{"compound": "low-cristobalite SiO₂ (101) facet terminated by single silanols at 4.9/nm²", "system": "surface O atom (bonded to Si, and to Mo of the adsorbate; 0.2 Å above the adsorbate-free surface's top heavy atom) beside the adsorbed product of the step O-H* + Mo(NtBu)2(NMe2)2 → O-Mo(NtBu)(NHtBu)(NMe2)2*, areal coverage of 0.61 per square nanometer", "method": "r2SCAN ΔSCF on r2SCAN+rVV10 geometries", "remark": "its lab check passed, but had no case like this; the product may have lower forms", "core-level O 1s binding energy (from the vacuum level of the adsorbate-free surface, calibrated to one measured line) [eV]": 535.61, "core-level O 1s binding-energy shift (relative to the substrate's own line) [eV]": -2.37, "initial-state part of the O 1s shift (relative to the substrate's own line) [eV]": -1.40, "final-state (screening) part of the O 1s shift (relative to the substrate's own line) [eV]": -0.97}